Compound, Symmetry, Method, Remark, Result
Zr3Ni4Bi2Sb2, I-42m, HSE06+SOC, -, Seebeck coefficient α at 300 K without doping 62 uV/K; Seebeck coefficient α at 600 K without doping -16 uV/K; Seebeck coefficient α at 900 K without doping -57 uV/K
α-titanium nitride bromide, -, r2SCAN+SOC, "The undoped crystal's own electrons and holes change the coefficient by 10 μV/K or more up to 10¹⁸ per cm³ at 900 K, and the second set's often at heavier doping and lower temperature too. Those values hang on the gap, and on giving electrons and holes the same relaxation time. r2SCAN usually makes a gap too narrow. HSE06 gives these bands a gap of 1.61 eV", "undoped thermopower at 600 K with ∇T along a 29 uV/K; undoped thermopower at 900 K with ∇T along a 33 uV/K; intrinsic b-axis thermopower at 600 K 48 uV/K; intrinsic b-axis thermopower at 900 K 38 uV/K; Sc (undoped, 600 K) 1154 uV/K; Sc (undoped, 900 K) 856 uV/K"